Hf4NbN5 (I4/m), (310) surface; RPBE; E_ads(O) from RPBE: -1.41 eV
MnFe4Si3 (Amm2), (001) surface plane, slab: large; RPBE; E_ads(O) from RPBE: -0.573 eV
Zr2TiC3 (P-3m1), (10-12) surface plane; RPBE; E_ads(O) from RPBE: -0.25 eV
WGe2 (I4/mmm), (001) surface; RPBE; E_ads(O) from RPBE: 0.69 eV; CO adsorption energy using the revised PBE functional of Hammer, Hansen and Nørskov: -0.49 eV; E_ads(O) − E_ads(CO) (RPBE): 1.18 eV
Fe3Co (P4/mmm), (100) surface; RPBE; E_ads(O) from RPBE: -0.65 eV
BaIr2O6 (R3), (11-20) surface plane; RPBE; E_ads(O) from RPBE: 1.271 eV; OOH adsorption energy using the revised PBE functional of Hammer, Hansen and Nørskov: 3.22 eV; E_ads(O) − E_ads(OOH) (RPBE): -1.95 eV
LiTi2O4 spinel, (100) surface plane; RPBE; E_ads(O) from RPBE: -1.11 eV; E_ads(Cl) from RPBE: -1.70 eV; RPBE adsorption energy difference E_ads(O) − E_ads(Cl): 0.59 eV
Mn3CoSi (P213), (221) surface plane; RPBE; E_ads(O) from RPBE: -1.39 eV; E_ads(C) from RPBE: 0.96 eV; RPBE adsorption energy difference E_ads(C) − E_ads(O): 2.35 eV
Zr3TaC2N2 (R-3m), (01-18) surface plane; RPBE; E_ads(O) from RPBE: -0.706 eV
Ag5Sn2 (C2/c); RPBE; E_ads(O) from RPBE: 1.04 eV
Mn2Co2GaGe (Pmc21), (011) surface plane; RPBE; E_ads(O) from RPBE: -0.246 eV
WC-type NbN (P-6m2), (10-10) surface plane; RPBE; E_ads(O) from RPBE: -1.645 eV
vasilite (Pd16S7), (111) surface plane; RPBE; E_ads(O) from RPBE: 1.48 eV; OH adsorption energy using the revised PBE functional of Hammer, Hansen and Nørskov: 0.56 eV; E_ads(O) − E_ads(OH) (RPBE): 0.92 eV
Nb4C2P (Cmcm), (130) surface plane, slab: large; RPBE; E_ads(O) from RPBE: -1.936 eV
Rh7In3 (P21/m), (10-2) surface plane; RPBE; E_ads(O) from RPBE: 0.70 eV; CO adsorption energy using the revised PBE functional of Hammer, Hansen and Nørskov: -1.76 eV; E_ads(O) − E_ads(CO) (RPBE): 2.45 eV
ZrTa2C3 (P-3m1), (10-12) surface plane, slab: large; RPBE; E_ads(O) from RPBE: -0.053 eV
MnZnGe (P4/nmm), (001) surface; RPBE; E_ads(O) from RPBE: 0.795 eV
Sc3Pt2In3 (P-62m), (11-21) surface; RPBE; E_ads(O) from RPBE: -1.75 eV
SrCoO2 (Cmcm), (010) surface plane, slab: large; RPBE; E_ads(O) from RPBE: 0.98 eV
LaAg2Al2 (P4/nmm), (112) surface plane; RPBE; E_ads(O) from RPBE: -1.958 eV
MnCuGa (P63/mmc), (11-20) surface plane, slab: large; RPBE; E_ads(O) from RPBE: -0.407 eV
Nd3Cu4Sn4 (Immm), (011) surface plane; RPBE; E_ads(O) from RPBE: -0.593 eV; OOH adsorption energy using the revised PBE functional of Hammer, Hansen and Nørskov: 2.49 eV; E_ads(O) − E_ads(OOH) (RPBE): -3.08 eV
Ag3BiTe4 (C2/m), (110) surface; RPBE (remark: relaxed again to a volume 10% larger than its try's); E_ads(O) from RPBE: 1.46 eV; OOH adsorption energy using the revised PBE functional of Hammer, Hansen and Nørskov: 4.21 eV; E_ads(O) − E_ads(OOH) (RPBE): -2.75 eV
FeGe (C2/m), (100) surface; RPBE; E_ads(O) from RPBE: 0.135 eV